[LAK on r2SCAN geometries] amorphous In-Zn-O with In:Zn = 2:1, nearest metal to an H on metal at an O vacancy holding two H (charge 0) (remark: such values missed their lab check; a learned potential made the glass; some sites include a lasting rearrangement of the glass): average magnitude of C_Q(⁶⁷Zn) over 4 such Zn sites = 24.6 MHz, lower end of the range of ⁶⁷Zn C_Q magnitudes across 4 sites occupied by zinc = 16.5 MHz, largest absolute ⁶⁷Zn quadrupole coupling constant C_Q among 4 sites occupied by Zn = 31.7 MHz, standard deviation (1σ) of the magnitude of the ⁶⁷Zn quadrupolar coupling constant C_Q over 4 Zn sites = 7.2 MHz
[ωB97M-V//r2SCAN+rVV10] hexafluoroacetylacetone (enol) adsorbed on fluorinated bixbyite Y2O3(111), with 3.1 bridging F per nm², coverage 0.52 × 10¹⁴ cm⁻², molecular state (remark: not checked against measurements; at best metastable, as a reacted form is lower in r2SCAN+rVV10): energy of adsorption, negative when adsorption is favorable = -2.78 eV
[DFT-r2SCAN] amorphous In-Zn-O with In:Zn = 1:5, Zn atom (with a share of the trapped electrons; neighbours O at 1.97, 1.98 and 2.09 Å; nearest metal Zn at 2.59 Å; 1.48 Å from the defect) at an O vacancy with one H 2.3 Å away (charge -1; as H on metal; the missing O was bonded to 1 In and 4 Zn; the metals nearest to the vacant site are Zn at 1.5 Å, Zn at 1.7 Å, Zn at 2.0 Å, Zn at 2.4 Å and In at 2.4 Å) (remark: such values missed their lab check; a learned potential made the glass; it may ionize in a larger cell; metals trap two of the electrons, and in HSE06 such forms are almost never as stable as charge +1): ⁶⁷Zn quadrupolar coupling constant C_Q = 14.4 MHz, electric field gradient asymmetry parameter = 0.29
[DFT-r2SCAN] 180° domain wall on the (100) plane of Pca2_1 Hf0.5Zr0.5O2, with the tetragonal pattern kept and the polar layers shifted by half a cell, cations ordered in planes that alternate along a (remark: not checked against measurements; the cell's two walls may interact; the functionals may have ended in unlike forms of the wall): EDW = 375.5 mJ/m²
[HSE06 ΔSCF on r2SCAN+rVV10 geometries] fluorinated monoclinic HfO2(001) surface with 7.6 bridging F atoms per nm², surface Hf atom (bonded to 4 O and 2 F, and to Cl of the adsorbate; 1.0 Å below the adsorbate-free surface's top heavy atom) beside intact adsorbed SiMe3Cl, coverage 0.95 × 10¹⁴ cm⁻² (remark: its lab check passed, but had no case like this; one of several forms of this termination; the surface is metastable, as it has a lower form; its calibration, in a metal, may not carry over; at best metastable, as a reacted form is lower; less sure for a transition metal in a compound): Hf 4f7/2 binding energy (referenced to the vacuum level of the adsorbate-free surface, calibrated to one measured line) = 22.71 eV
[HSE06 on r2SCAN+rVV10 geometries] polar orthorhombic (Pca21) ZrO2 with Y on 6.25% of the cation sites and Cl on 3.12% of the anion sites, stress-free, one quasi-random Zr30Y2O62Cl2 cell, uniform polarization reversal with the polar and spacer layers swapping roles (remark: the band's highest image may be no saddle; another path to the same state is lower): calculated energy gap (at the transition state) = 5.83 eV
[r2SCAN ΔSCF] amorphous Ga-Zn-O with Ga:Zn = 1:5, Ga atom (neighbours O at 1.84, 1.85 and 1.87 Å; H at 1.62 Å; nearest metal Zn at 2.95 Å; 1.62 Å from the defect) at an O vacancy holding two H (charge 0; as two H on metals; the missing O was bonded to 2 Ga and 1 Zn; nearest metals Ga at 1.8 Å, Zn at 2.0 Å, Ga at 2.8 Å, Zn at 3.2 Å and Zn at 3.3 Å) (remark: not checked against measurements; a learned potential made the glass; includes a lasting rearrangement of the glass): Ga 2p chemical shift in binding energy, referenced to the average of all Ga sites in the defect-free film = 0.44 eV
[DFT-HSE06] h-BN in P63/mmc, Al on B's site next to Al on B's site, at the measured lattice, charge +1, spin 1/2, about C2 symmetry, nucleus: Al with 4 N at 1.75 to 2.02 Å, part of the defect, 1.8 Å from the atom with the most spin, mean of 2 alike (remark: the isotropic part lacks core polarization): smallest-magnitude principal value of the ²⁷Al hyperfine tensor = -30.4 MHz, intermediate-magnitude principal component of A(²⁷Al) = -39.0 MHz, ²⁷Al principal hyperfine constant Aii (largest in magnitude) = -39.7 MHz
[PBEsol ΔSCF on r2SCAN+rVV10 geometries] hydroxylated α-Al2O3(0001) (15.3 bridging OH/nm²), N atom (in a molecule with no bond to the surface; bonded to 3 C; one of 2 alike) of intact adsorbed 1,3-dimethylimidazol-2-ylidene, coverage 0.73 × 10¹⁴ cm⁻² (remark: not checked against measurements): N 1s core-level shift vs. N bonded to 3 C in gas-phase 1,3-dimethylimidazol-2-ylidene = -0.30 eV
[G0W0@ωB97X-D3(BJ)//ωB97X-D3(BJ)] gaseous ReO2(NH2), name: amidodioxorhenium (remark: not checked against measurements): ionisation energy of occupied level 7, counted from the highest, degenerate levels grouped = 14.6 eV, ionisation energy of occupied level 8, counted from the highest, degenerate levels grouped = 16.7 eV, ionisation energy of occupied level 9, counted from the highest, degenerate levels grouped = 18.6 eV, ionisation energy of occupied level 10, counted from the highest, degenerate levels grouped = 28.1 eV, ionisation energy of occupied level 11, counted from the highest, degenerate levels grouped = 28.4 eV, ionisation energy of occupied level 12, counted from the highest, degenerate levels grouped = 29.3 eV
[r2SCAN ΔSCF] α-quartz SiO2 in P3221, Ge on Si's site next to interstitial Li, charge +1, atom: Ge with 4 O at 1.72 to 1.77 Å, part of the defect (remark: such values missed their lab check): Ge 2p core-level binding energy shift relative to substitutional Ge on the Si site in charge state 0 = 0.98 eV, initial-state term of ΔEB(Ge 2p) (reference: Ge on the Si site, defect charge 0) = 0.99 eV, final-state contribution to the Ge 2p core-level shift relative to Ge on the Si site in charge state 0 = -0.01 eV
[r2SCAN on r2SCAN+rVV10 geometries] Ge(100)-(2×1) with every dimer capped by one OH and one H, the OH groups aligned on one side of the row, surface O atom (bonded to Ge, and to Si of the adsorbate; level with the adsorbate-free surface's top heavy atom) beside the adsorbed product of the step O-H* + SiH2(NEt2)2 → O-SiH2(NEt2)* + HNEt2, coverage 0.78 × 10¹⁴ cm⁻² (remark: the product may have lower forms): O Bader charge (ground state) = -1.45 e, atoms-in-molecules (AIM) charge on O with the core vacancy present and its charge counted = -0.86 e